Simulation summary

Crystal  Symmetry  Case  Method  Remark  Result
LaSb5O12  R-3m  Bi incorporated on the Sb sublattice (Bi_Sb) (6-fold site), 1 out of 10  r2SCAN  doubtful  energy of substitution 2.73 eV
Ga4As3Sb  Pmm2  Sn incorporated on the As sublattice (Sn_As) (site 1 of 2), 1 out of 12  HSE06  doubtful: it includes the strain energy of another functional's geometry  energy of substitution 1.74 eV
MnFeSn4  I422  -  r2SCAN+rVV10  -  density of electronic states g(E) within roughly 0.4 eV on either side of the Fermi level 0.509 states/eV per atom; spin polarization around the Fermi energy -19.30 %; maximum site-projected spin moment 3.354 Bohr magnetons
VCr2Mn  F-43m  -  SevenNet-l3i5 (machine-learned potential)  -  wavenumber of the lowest-lying optical phonon at the Brillouin zone centre (negative if imaginary) 201.0 1/cm
orthorhombic bismuth vanadate  -  (010) face, 17.8 Å thick  PBEsol  -  E_surf 0.33 J/m²
HfFeP  Pnma  (100) face, 15.5 Å thick  r2SCAN+SOC  -  computed band gap Eg 0.00 eV
YNiZnSi2  I-4m2  (100) surface, 3.9 Å film  PBEsol+DMFT  -  computed band gap Eg 0.00 eV
LiHTe  Pmc2_1  (110) face, 7.4 Å thick  HSE06  -  valence band maximum below the vacuum level 5.69 eV